crystal  space group  case  functional  remark  formation energy from the elements [eV atom⁻¹]
V3C  Pmmn, orthorhombic  -  HSE06 hybrid DFT  doubtful: it includes the strain energy of another functional's geometry  -0.45
Sc4CSeS  Imma, orthorhombic  -  DFT (PBEsol)  -  -1.27
CrNbTe5  P21/m, monoclinic  -  HSE06 hybrid DFT  doubtful: it includes the strain energy of another functional's geometry  -0.44
B7N4P3  Cm, monoclinic  two-dimensional crystal, 1 ML  rVV10  -  -0.35
SrSnS2  Pmn21  -  SevenNet-l3i5 (machine-learned potential)  -  -1.26
Zn11Sr3  Immm, orthorhombic  -  MACE-MPA-0 (machine-learned potential)  -  -0.21
Hf3Nb3Si2  R-3  -  r2SCAN meta-GGA  -  -0.33
Al2VTi3C2  P-3m1, trigonal  -  DFT (PBEsol)  -  -0.72
Ag2CaS2  P-3m1, trigonal  -  DFT (PBEsol)  -  -0.90
Ba3Sr3La2In8  I4/mmm  -  HSE06 hybrid DFT  -  -0.49
PtIr  I41/amd, tetragonal  -  PET-MAD-S 1.6 (machine-learned potential)  -  0.07
TaRh2  Pnma  -  PET-OMAD-S (machine-learned potential)  -  -0.59
PtLi3NaO4  Cm, monoclinic  -  r2SCAN meta-GGA  -  -1.45
TaNiCu  P-6m2  -  r2SCAN meta-GGA  -  -0.08
Co2Ge3Si  Aem2, orthorhombic  -  r2SCAN meta-GGA  -  -0.09
Cd2Si2PAs3  C2, monoclinic  -  rSCAN  -  -0.22
In6NSb3As2  Cm, monoclinic  -  PET-MAD-S 1.6 (machine-learned potential)  -  -0.13
Al6GaInSb8  Cm, monoclinic  -  DFT-LDA  doubtful: it includes the strain energy of another functional's geometry  -0.13
PtPdIr2Ca4N4  Fmmm, orthorhombic  -  r2SCAN meta-GGA  -  -0.77
B3N2P  I-4m2, tetragonal  -  PET-OMAD-S (machine-learned potential)  -  -0.63
CuCa4Se5  Immm, orthorhombic  -  HSE06 hybrid DFT  doubtful: it includes the strain energy of another functional's geometry  -1.67
Sn5SSe4  I4/mmm, tetragonal  -  PET-MAD-S 1.6 (machine-learned potential)  -  -0.41
Ni4MnGe  C2/m, monoclinic  -  DFT (PBEsol)  -  -0.20
GaIn3TeSe2S  P2/m, monoclinic  -  rev-vdW-DF2  -  -0.44